Simulation summary

| crystal | system | functional | remark | result |
|---|---|---|---|---|
| F-decorated N dangling bond with two Si neighbours near the interface of Si3N4 on the polar surfaces of GaN | a-Si3N4/GaN(0001) Ga-face, interface 1, 5.4 Å into the a-Si3N4 | HISS | one site in one model; the site was built around H, so may be tight; a lower structure may be missing; the passivant doesn't stay bonded at the defect; the defect moves or rebonds away from this site; not checked against measurements | binding energy (positive if bound) relative to a free F atom (charge -1 before and after) 3.17 eV; binding energy (positive if bound) relative to a free F atom (Fermi level at mid-gap of GaN) 2.99 eV; binding energy (positive if bound) relative to a free F atom (Fermi level at the CBM of GaN) 4.06 eV |
| nitrogen-vacancy–fluorine complex near the interface of SiO2-capped GaN(1-100) | GaN side of interface 1, d = 0.5 Å | r2SCAN | one site in one model; includes a wider rearrangement of the stack; not checked against measurements | binding energy (positive if bound) relative to a free F atom (charge +2 before and after) 4.67 eV; binding energy (positive if bound) relative to a free F atom (charge +1 before and after) 4.21 eV; binding energy (positive if bound) relative to a free F atom (Fermi level at mid-gap of GaN) 4.32 eV |
| O vacancy plus F close to the interface between monoclinic-phase HfO2(001) and amorphous SiO2 | 0.6 Å from interface 1 on the amorphous SiO2 side | HISS | one site in one model; includes a wider rearrangement of the stack; its depth differs with its charge; not checked against measurements | binding energy (positive if bound) relative to a free F atom (charge -1 before and after) 5.62 eV; binding energy (positive if bound) relative to a free F atom (Fermi level at the CBM of monoclinic HfO2) 5.62 eV |
| an O vacancy with added F near the interface of SiO2 on the polar faces of 4H-SiC | 5.0 Å into the amorphous SiO2 from interface 1, the Si face, (0001), of 4H-SiC against SiO2 | r2SCAN | one site in one model; not checked against measurements | binding energy (positive if bound) relative to a free F atom (charge +1 before and after) 7.57 eV; binding energy (positive if bound) relative to a free F atom (charge 0 before and after) 4.76 eV; binding energy (positive if bound) relative to a free F atom (Fermi level at the VBM of 4H-SiC) 6.63 eV; binding energy (positive if bound) relative to a free F atom (Fermi level at mid-gap of 4H-SiC) 5.33 eV; binding energy (positive if bound) relative to a free F atom (Fermi level at the CBM of 4H-SiC) 4.76 eV |
| V_O + F near the interface of a-HfO2 on a-Al2O3 | 1.9 Å from interface 1 on the amorphous HfO2 side | HSE06 | one site in one model; the defect moves or rebonds away from this site; a lower structure may be missing; a nearby site is lower; a lower state of another sort isn't counted; not checked against measurements | binding energy (positive if bound) relative to a free F atom (Fermi level at the VBM of amorphous HfO2) 1.46 eV; binding energy (positive if bound) relative to a free F atom (Fermi level at mid-gap of amorphous HfO2) 4.24 eV |
| Ge dangling bond (backed by three Ge) with added F near the interface of GeO2 on Ge(001) (model 2) | distance from interface 2 into the Ge: 0.0 Å | HSE06 | one site in one model; the site was built around H, so may be tight; a lower structure may be missing; not checked against measurements | binding energy (positive if bound) relative to a free F atom (charge 0 before and after) 4.27 eV; binding energy (positive if bound) relative to a free F atom (Fermi level at the VBM of Ge) 4.27 eV; binding energy (positive if bound) relative to a free F atom (Fermi level at mid-gap of Ge) 3.95 eV; binding energy (positive if bound) relative to a free F atom (Fermi level at the CBM of Ge) 3.62 eV |
| normal Si-Si bond with an extra F atom near the interface of SiO2 on the (001) face of Si0.75Ge0.25 strained to Si | Si0.75Ge0.25 side of interface 1, d = 1.5 Å | HISS | one site in one model; the passivant doesn't stay bonded at the defect; the defect moves or rebonds away from this site; not checked against measurements | binding energy (positive if bound) relative to a free F atom (Fermi level at the VBM of Si0.75Ge0.25) 4.65 eV |
| an O vacancy with added F near the interface of SiO2 on Si0.5Ge0.5(001) strained to Si | 0.3 Å into the Si0.5Ge0.5 from interface 1 | HISS | one site in one model; not checked against measurements | binding energy (positive if bound) relative to a free F atom (charge 0 before and after) 4.37 eV; binding energy (positive if bound) relative to a free F atom (Fermi level at the VBM of Si0.5Ge0.5) 5.05 eV; binding energy (positive if bound) relative to a free F atom (Fermi level at mid-gap of Si0.5Ge0.5) 4.56 eV; binding energy (positive if bound) relative to a free F atom (Fermi level at the CBM of Si0.5Ge0.5) 4.61 eV |
| V_O + F near the interface of a-Hf0.5Zr0.5O2 on a-SiO2 | 0.3 Å from interface 1 on the amorphous Hf0.5Zr0.5O2 side | HISS | one site in one model; a lower structure may be missing; not checked against measurements | binding energy (positive if bound) relative to a free F atom (Fermi level at the VBM of amorphous Hf0.5Zr0.5O2) 2.49 eV; binding energy (positive if bound) relative to a free F atom (Fermi level at mid-gap of amorphous Hf0.5Zr0.5O2) 5.55 eV |
| •In≡As2O dangling bond with an added F, near the Al2O3/InAs(001) interface with In termination | 0.5 Å from interface 2 on the InAs side, bottom cation-terminated InAs(001) surface in contact with Al2O3 | HISS | one site in one model; the site was built around H, so may be tight; a lower structure may be missing; the passivant also bonds to other atoms; includes a wider rearrangement of the stack; not checked against measurements | binding energy (positive if bound) relative to a free F atom (charge 0 before and after) 5.15 eV |
| V_O–F pair near the amorphous Al2O3/1L WSe2 heterointerface | 1.7 Å from interface 1 on the amorphous Al2O3 side | HISS | one site in one model; a lower structure may be missing; not checked against measurements | binding energy (positive if bound) relative to a free F atom (Fermi level at the VBM of monolayer WSe2) 6.60 eV |